DFT results

formula  system  functional  remark  Bader charge of the reacting Ta atom at the transition state [e]  Bader charge of the reacting H atom at the transition state [e]
β-Si3N4(0001) functionalized with 6.0 NH2 and 6.0 NH per square nanometer  reaction N-Ta(NtBu)(NEt2)2* + N2H4 → N-Ta(NtBu)(NEt2)(NHNH2)* + HNEt2 (co-reactant's ligand exchange; following N-H* + Ta(NtBu)(NEt2)3 → N-Ta(NtBu)(NEt2)2* + HNEt2; the grafted Ta is bonded to one NH of the surface), cell area 1.50 nm²  r2SCAN+rVV10  charges from the smooth valence density  2.51  0.50